Calculated properties

PBEsol run on ordered Li₃As₀.₅Sb₀.₅ (No. 187) finished: directionally averaged hole effective mass (harmonic mean) = 0.408 m₀, Hill shear modulus = 26.92 GPa, E_Hill = 63.31 GPa, elastic stiffness coefficient c11 = 80.68 GPa, elastic stiffness coefficient c12 = 19.30 GPa
PBEsol run on Cd2Zn2SeS3 (C2) finished: directionally averaged hole effective mass (harmonic mean) = 0.292 m₀, Hill shear modulus = 23.79 GPa, E_Hill = 63.75 GPa, Poisson's ratio (Hill) = 0.340, longitudinal sound velocity vl (polycrystalline) = 4.482 km s⁻¹
PBEsol run on MgZnO2 (R3m) (remark: doubtful) finished: directionally averaged hole effective mass (harmonic mean) = 0.702 m₀
mTASK run on NaCd₂ScSe₃S (No. 8) finished: directionally averaged hole effective mass (harmonic mean) = 1.130 m₀